Computed values

Compound & Theory & Remark & Energy of H2's fragments side by side in RPBE [eV] \\
\hline
rock salt NpAs(100) surface & RPBE & on (100), nearest to Np & 1.00 \\